Calculated properties

With DFT (PBEsol), we obtain for W(Ga) in wurtzite GaN (in the q = +3 charge state) (remark: from a small supercell, whose images affect the defect strongly) a distance from W to N (the 4 nearest N) of 1.89 Å and a stretching force constant between W and N (the 4 nearest N) of 23.0 eV/Å².
Calculations on Ce(C) in diamond (C) (each chemical potential set to the energy per atom of the pure element) with rev-vdW-DF2 with HSE06 band edges (remark: not converged with the cell's size; not checked against measurements) yield a formation energy with Fermi level in mid gap of 17.35 eV and a most stable charge with Fermi level in mid gap of 0.00 e.
Calculations on Ag(Si) in diamond cubic Si (space group Fd-3m) (charge 0, spin 1/2, about Cs symmetry, nucleus: Si with 4 Si at 2.35 to 2.37 Å, 2.35 Å from the atom with the most spin, mean of 2 alike) with r2SCAN on HSE06 geometries (remark: not the lowest state that a search found; not HSE06's ground state; may be spin-contaminated; sensitive to the k-mesh; rough, as it's sensitive to the k-mesh; the isotropic part lacks core polarization) yield an isotropic ²⁹Si hyperfine coupling a of 17.6 MHz and an axial ²⁹Si hyperfine coupling b (A∥ = a + 2b) of 3.27 MHz.
With r2SCAN on r2SCAN+rVV10 geometries, we obtain for the reaction C=C + H2O → C(OH)-CH of one molecule with one C=C bond in hydrogenated amorphous carbon (a-C:H, 36 at.% H, C96H54 cell) (at one 1.34 Å bond picked as typical, with the attacked C bonded to 1 H and 2 C, and the double bond's other C to 3 C at angles of 117° and 126° to the bond) (remark: barely checked against measurements; the glass is a bond-switching model; probably about 0.2 eV too low, to judge by coupled cluster on molecules) a transition-state energy (relative to the free gas and the empty glass) of 2.83 eV and an activation barrier (from the molecule's lowest state beside the bond) of 2.33 eV.
With RPBE//rev-vdW-DF2, we obtain for cyclo[CH2CH2CH2CH2CH2CH2] adsorbed on Al-terminated RuAl(100) (remark: the same calculation in rev-vdW-DF2 missed its lab check) an adsorption energy (negative if bound) of 0.17 eV and a formation energy (against CH4(g) and H2(g)) of 4.88 eV.
Calculations on an In atom (bonded to 4 O; to 5 O without the defect; 2.52 Å from the defect) at an O vacancy (charge +2; the missing O was bonded to 3 In and 1 Ga; nearest metals Ga at 2.1 Å, In at 2.3 Å, In at 2.4 Å, In at 2.5 Å and Zn at 3.1 Å) in glassy InGaZnO4 with r2SCAN meta-GGA (remark: not checked against measurements; a learned potential made the glass; includes a lasting rearrangement of the glass; without the cell's charged background, about 0.2 eV higher per unit of positive charge; with the core hole its sign may differ) yield an initial-state In 1s binding-energy shift (relative to its element's mean in the defect-free film) of 0.46 eV and an initial-state In 1s binding-energy shift (relative to the same atom without the defect) of 0.60 eV.
With rev-vdW-DF2 on r2SCAN+rVV10 geometries, we obtain for the reaction Si-C + HBr → Si-Br + H-C of one molecule with one Si-C bond in hydrogenated amorphous silicon carbonitride (SiCN:H) with 39% H (modelled as Si36N22C28H54) (at one 1.91 Å bond picked as typical, with the attacked Si bonded to 1 N and 3 C, and the leaving C to 4 Si at angles of 99°, 102° and 108° to the bond) (remark: the same calculation in r2SCAN+rVV10 missed its lab check on reaction energies; the glass is a bond-switching model; the molecule splits at another bond first) a reaction energy (from the free gas and the empty glass, negative if favourable) of 0.38 eV.
Calculations on zinc- and zirconium-codoped wurtzite GaN, with 8.33% and 8.33% of cation sites occupied, respectively ((0001) film, -2% epitaxial strain, one Ga40Zn4Zr4N48 SQS supercell, single-domain state) with DFT-LDA (remark: not checked against measurements) yield an elastic constant C11 of 354 GPa, an elastic constant C12 of 167 GPa, an elastic constant C13 of 123 GPa, an elastic constant C33 of 380 GPa and an elastic constant C44 of 76 GPa.
With r2SCAN meta-GGA, we obtain for t-phase Hf0.5Zr0.5O2 (P42/nmc) with 9.38% Sr (cation-site basis) and 4.69% compensating O vacancies (O-site basis) (cell and ions relaxed to zero stress, single Zr15Hf14Sr3O61 SQS cell) (remark: the same calculation in r2SCAN+rVV10 missed its lab check; the tetragonal cell is distorted, and is tetragonal only on average; nearer to cubic than to tetragonal) an energy relative to the polar Pca21 phase of -39.8 meV per formula unit.
With r2SCAN ΔSCF on r2SCAN+rVV10 geometries, we obtain for an F atom (bonded to Si of the surface; one of 2 alike) of reacted SF6 (split into F4S (with no bond to the surface) and 2 × F (on Si)) on H:Si0.5Ge0.5(100)-(2×1) with both atoms of every dimer singly H-terminated (at a coverage of 0.82/nm²) (remark: its lab check passed, but had no case like this; one random arrangement of the alloy; other products may be lower) a core-level F 1s binding energy (from the vacuum level of the adsorbate-free surface, calibrated to one measured line) of 690.60 eV.
Calculations on the gas-phase ion-pair formation e⁻ + GeCl3(NSi2H6) → GeCl2(NSi2H6)⁺ + Cl⁻ + e⁻ with B2GP-PLYP-D3(BJ)//ωB97X-D3(BJ) (remark: not checked against measurements) yield a thermochemical threshold energy at 0 K of 7.84 eV.
Calculations on Mn at the (11-23)[1-100] symmetric tilt boundary in hexagonal close-packed Ru (occupying Ru lattice sites, 1.21 solutes per nm²) with r2SCAN meta-GGA yield a shortest Mn-Ru distance of 2.67 Å, a Bader charge of the Mn solute of 0.77 e, an expansion normal to the boundary, relative to the clean one of 0.00 Å and a magnetic moment of the Mn solute of 3.68 μB.
Calculations on the reaction SiMe2(tBu)(NMe2) → C8H20NSi* + H* (by C-H scission, with the H going to the surface's N; SiMe2(tBu)(NMe2) = (tert-butyl)(dimethylamino)dimethylsilane) on clean TiN(100) surface (supercell area of 1.16 nm²) with optB88-vdW//r2SCAN+rVV10 (remark: r2SCAN+rVV10 missed its lab check on barriers) yield an activation barrier (from the adsorbed state) of 1.20 eV and a transition-state energy (relative to the separated reactants) of 0.14 eV.
Calculations on the gas-phase reaction AlCl3 + H2S → AlCl2(SH) + HCl with transition-state theory on CCSD(T)//ωB97M-V (remark: not checked against measurements; the saddle lies below the separated products; the barrier from the reactants' complex may be much higher) yield a log10 of the rate per molecule in s⁻¹ under 100 Pa of the co-reactant (200 °C) of 0.5, a log10 of the rate per molecule in s⁻¹ under 100 Pa of the co-reactant (300 °C) of 1.0 and a log10 of the rate per molecule in s⁻¹ under 100 Pa of the co-reactant (400 °C) of 1.3.
Calculations on an unsupported 8-cation-layer HfO2 (112) slab cleaved from the tetragonal P42/nmc phase (hkl for a 3.6 × 3.6 × 5.2 Å cell, ε_biax = +3%, bare) with PBEsol on r2SCAN+rVV10 geometries (remark: not checked against measurements) yield an energy of the equally strained crystal that it was cut from relative to the bulk monoclinic (P21/c) phase without strain of 178.5 meV per cation.
Calculations on gaseous GeCl3I (name: trichloroiodogermane) with ωB97M-V without VV10//ωB97X-D3(BJ) yield a dipole moment of 1.03 D.